Calculated properties

At the BEEF-vdW + harmonic transition-state theory on rescaled rev-vdW-DF2 geometries and vibrations level, diffusion of subsurface N toward the Rh(111) surface (weakest-bound N_ads of 6 per cell (10.6 atoms nm⁻²), starting 2.15–4.3 Å below the surface and ending in the first 2.15 Å below it, both at minimum-energy sites, coadsorbates staying on the surface) (remark: not checked against measurements) shows a decimal logarithm of the rate constant k in reciprocal seconds at 200 °C of 2.5, a decimal logarithm of the rate constant k in reciprocal seconds at 300 °C of 4.3 and a decimal logarithm of the rate constant k in reciprocal seconds at 400 °C of 5.6. At the r2SCAN-D4//ωB97X-D3(BJ) level, the gas-phase ligand exchange Ru(C2H5)Cp(CO)2 + Al(CH3)2Cl → RuCpCl(CO)2 + Al(C2H5)(CH3)2 (remark: not checked against measurements) shows an enthalpic barrier at 298 K from infinitely separated reactants along the singlet reaction path of 122.0 kJ/mol. According to PBEsol, (Gd, Ta) co-doped monoclinic HfO₂ (P21/c) with 12.5% Gd and 12.5% Ta on the cation sites (zero external stress, random alloy modelled by one Hf₂₄Gd₄Ta₄O₆₄ SQS) (remark: not checked against measurements) has a shortest axis of the pseudocubic unit cell of 5.122 Å, a length of the middle pseudocubic axis of 5.214 Å and a largest pseudocubic lattice parameter of 5.286 Å. At the transition-state theory on optB88-vdW//r2SCAN+rVV10 level, (cyclopentadienyl)tris(dimethylamido)hafnium adsorbed on a full inhibitor layer of benzaldehyde (bound by benzaldehyde → C7H5O* + ½ H2; 2.5 per nm²) on bare Ru(0001) (1.57 nm² cell, gas at 10 Pa) (remark: not checked against measurements; with estimated vibrations) shows a log10 of the equilibrium fractional coverage by the intact molecule at 250 °C, ignoring reactions of -4.8. According to HISS, missing O atom near the interface of amorphous Al₂O₃ with amorphous InGa₃Zn₂O₈ (d = 5.0 Å from interface 1 into a-InGa₃Zn₂O₈, first shell 2 Ga / 2 Zn) (remark: one site in one model; shallow levels aren't counted; includes a wider rearrangement of the stack; a lower structure may be missing) has a stable charge state at the VBM of amorphous InGa₃Zn₂O₈ of 2 e and a q(E_F = E_CBM), a-InGa₃Zn₂O₈ of 0.00 e. According to r2SCAN+rVV10, the reaction OH(surface) + HCl(g) → Cl(surface) + H2O(g) on hydroxylated wurtzite ZnO(0001) with 5.6 bridging OH per nm², after replacing 0.9 OH per nm² by Cl (surface unit cell of 1.08 nm²) (remark: not checked against measurements; a rebuilt layer, which a real surface needn't reach; the polar slab has an unscreened field) has an integral reaction energy at this coverage, averaged from zero coverage of -1.19 eV. At the PBEsol on HSE06 geometries level, N-site Ge in beta-Si₃N₄ (charge +2, spin 1/2, on the N site with 3 Si at a mean 1.73 Å, about C1 symmetry, nucleus: Ge with 1 N at 2.07 Å and 3 Si at 2.23 to 2.35 Å, part of the defect and with the most spin) (remark: this charge is never the stable one; the isotropic part lacks core polarization) shows an isotropic ⁷³Ge hyperfine constant of 10.7 MHz and a ⁷³Ge dipolar hyperfine constant T (A∥ = a_iso + 2T) of -24.3 MHz. At the r2SCAN+rVV10 level, the band of the C-C stretch of CH bonded to two C and Hf (the higher in wavenumber of 2 such; 2 modes per cell) at the reacting site before the step O-H* + O-Hf(C5H5)(NMe2)2* → (O)2Hf(C5H5)(NMe2)* + HNMe2 (earlier: HfCp(NMe2)3 binds at O-H and loses NMe2 as HNMe2) on OH-terminated amorphous SiO₂ (4.1 OH nm⁻²) (1.5 nm² supercell) (remark: not checked against measurements; one small patch, and a learned potential made the glass) shows an integrated IR absorption intensity per cell, polarised along the surface normal of 0.0 km/mol. According to LAK on r2SCAN geometries, a Zn atom (bonded to 4 O; 3.41 Å from the defect) at an O vacancy holding two H (charge +2; as one H on metal and a hydroxyl; the missing O was bonded to 1 In and 3 Zn; nearest metals Zn at 1.9 Å, Zn at 1.9 Å, In at 2.4 Å, Zn at 2.5 Å and Zn at 3.0 Å) in a-InZnO (In:Zn = 1:3) (remark: such values missed their lab check; a learned potential made the glass) has a QCC C_Q for Zn-67 of -11.8 MHz. According to PBEsol, Ce-doped monoclinic ZrO₂ (P21/c) with 6.25% of cation sites substituted (film constrained in plane to the (111) net of the polar phase, biaxially strained by +2%, own lowest-energy orientation, alloy modeled by one Zr₃₀Ce₂O₆₄ SQS) (remark: not checked against measurements) has a ΔE relative to the polar Pca2_1 film of -12.2 meV per formula unit. According to r2SCAN ΔSCF on r2SCAN+rVV10 geometries, an F atom (in C4F5; bonded to C; F-C 1.33 Å) of reacted octafluorocyclobutane (split into F (on Ti), C4F5 (on Ti) and 2 × F (on Si and Ti)) on bare (001) surface of C54-TiSi₂ (coverage = 0.64/nm2) (remark: not checked against measurements; the thin slab distorts; the surface is metastable, as it has a lower form; other products may be lower) has a chemical shift of the fluorine 1s binding energy relative to fluorine bonded to carbon in C₄F₈ vapour, corrected by adding the work function of the adsorbate-free surface of -3.86 eV, a F 1s XPS shift due to initial-state effects, relative to C-bound F in C₄F₈ vapor, after adding the work function of the surface without adsorbate of -1.37 eV and a final-state component ΔE_final of the F 1s shift from F bonded to C in C₄F₈ gas, after addition of the work function of the surface without adsorbate of -2.49 eV. At the r2SCAN with HSE06 band edges level, B on O's site in rutile SnO2 (P42/mnm) (remark: an unsure finite-size correction; such peaks were too low in GaN) shows a vertical emission energy for radiative electron capture by the +4 state of 0.75 eV. According to RPBE, the (20-23) twin boundary in WC-type TaN (remark: not checked against measurements; a lower structure may exist; the cut leaves faces that lie above the crystal's plain ones) has a work of separation per unit area of 3.62 J/m². According to rev-vdW-DF2, the band of the bend of NH bonded to Al and Hf (the lower in wavenumber of 2 such; one mode per cell) at the reacting site after the step N-H* + HfCl4 → N-HfCl3* + HCl on AlN(101̄0) passivated with one NH₂ group on every outermost Al and one H atom on every outermost N (0.9 nm² supercell) (remark: not checked against measurements; the product may have lower forms) has an integrated IR absorption intensity per cell, polarised along the surface normal of 3.1 km/mol. At the harmonic transition-state theory on RPBE//rev-vdW-DF2 level, the reaction Ir(EtCp)(chd)* → Ir(cyclo[CH2CHCHCHCHCH])(EtCp)* + H* on Ir(111) precovered with 7.4 O per nm² (1.61 nm² cell, chd: 1,3-cyclohexadiene) (remark: includes a transfer of charge that depends on the cell, and is probably overstated; an adsorbed state may be short-lived; may be too fast, as any rise to the separated fragments isn't counted; the reactant is unbound in this method, so this means little) shows a lg(k_fwd/s⁻¹) at 200 °C of 6.2, a lg(k_fwd/s⁻¹) at 300 °C of 7.3 and a lg(k_fwd/s⁻¹) at 400 °C of 8.0. At the ωB97M-V without VV10//ωB97X-D3(BJ) level, gaseous MoCl5(SH) (name: pentachloro(sulfanyl)molybdenum) shows a permanent electric dipole moment of 2.10 D.